DFT results

compound & space group & case & theory & theoretical E$_g$ [eV] & measured \\
\hline
ScNaSSe & R3m, No. 160 & - & PBEsol+SOC & 1.13 & - \\
BiInPd$_4$Mn$_2$ & R$\bar{3}$m, No. 166 & - & PBEsol+DMFT & 0.00 & - \\
Cu$_3$Mo$_4$O$_{12}$ & Im$\bar{3}$, No. 204 & - & DFT-r2SCAN & 0.00 & - \\
Cd2SnSiAs2Sb2 & P1 & - & DFT-HSE06 & 0.57 & - \\
Ni2OCl2 & I41/amd & - & PBEsol+DMFT & 3.67 & - \\
Cs$_2$SiS$_3$ & C2/m, No. 12 & uniaxial ε_[100] = +3%, ε$_⊥$ = 0 & DFT-r2SCAN & 3.37 & - \\
NiLaGeN & P4/nmm, No. 129 & - & AM05 & 0.00 & - \\
Zn7S5SeTe & R3m & - & DFT-PBEsol & 0.00 & - \\
Ag$_7$Ni & I4/mmm, No. 139 & - & DFT-PBEsol & 0.00 & - \\
monoclinic C12H8AgN5O3 & C2 & at 6 GPa & HSE06+D3 & 2.87 & - \\
Ni$_2$Pt$_3$Ti$_5$Ge$_5$ & C2, No. 5 & - & HSE12 & 1.17 & - \\
AgKC$_2$N$_2$ & R$\bar{3}$m, No. 166 & under uniaxial strain of -1% in the [1$\bar{1}$00] direction & DFT (LDA) & 3.24 & - \\
TiHf$_2$SiC$_4$ & P3m1, No. 156 & P3m1 chemical order, 10% hetero-pairs & DSH & 1.44 & - \\
Cr3C2 & P4/mbm & +1% biaxial strain in the (110) plane & DFT-r2SCAN & 0.00 & unstrained Cr3C2 (Pnma): band gap = 0 eV (metallic, no gap) \\
HgPb$_3$SSe$_3$ & Pm, No. 6 & fixed Cd$_3$HgSSe$_3$ cell & DFT-r2SCAN & 0.50 & - \\
Ba2SrScO6 & Fm-3m & at 2 GPa & OFR2 & 0.00 & - \\
Zr$_3$Sr$_4$O$_{10}$ & I4/mmm, No. 139 & under uniaxial strain of -1% in the [110] direction & revTPSS & 3.36 & - \\
Ni$_2$CuAu$_9$ & Cmmm, No. 65 & fixed Au$_9$CuAg$_2$ cell & DFT-HSE06 & 0.00 & - \\
In$_3$Al$_4$AsBi$_6$ & R3m, No. 160 & under uniaxial strain of +1.6% in the [0001] direction & GAM & 0.00 & - \\
SnZrS$_2$Se$_2$ & P$\bar{3}$m1, No. 164 & fixed TiSnS$_2$Se$_2$ cell & PBE0 & 1.61 & - \\
Pb$_5$Cd$_3$O$_8$ & Cm, No. 8 & fixed Sr$_3$Pb$_5$O$_8$ cell & GW (G0W0@r2SCAN) & 2.41 & - \\
SnGe$_4$SSe$_4$ & R3m, No. 160 & - & DFT-HSE06 & 0.59 & - \\
Ca4Cu4TeSSe4 & P-1 & - & TM & 0.78 & - \\
Zn$_2$Hg$_4$Se$_5$Te & P3m1, No. 156 & - & BEEF-vdW & 0.00 & - \\
NbTa$_2$Hf$_9$O$_3$ & P$\bar{3}$m1, No. 164 & - & DFT-PBEsol & 0.00 & - \\
Cr$_4$Mo$_2$V$_3$ & P$\bar{3}$m1, No. 164 & - & EV93 & 0.00 & - \\
HfRb$_4$Te$_4$ & I$\bar{4}$2m, No. 121 & - & DFT-HSE06 & 2.81 & - \\
In$_2$Fe$_6$N & P4/mmm, No. 123 & - & DFT-HSE06 & 0.00 & - \\
HfO$_2$ & Pca2$_1$, No. 29 & - & DFT-r2SCAN & 4.94 & HfO2 (monoclinic, P21/c): band gap = 5.7 eV \\
AlGa$_7$Te$_2$Se$_6$ & P3m1, No. 156 & - & r2SCAN+D3(BJ) & 1.09 & - \\
TlTi$_2$BaO$_6$ & Cm, No. 8 & - & DFT-r2SCAN & 0.00 & - \\
MoVF$_6$ & P4/mmm, No. 123 & P4/mmm chemical order, 67% hetero-pairs & DFT-PBEsol & 0.00 & - \\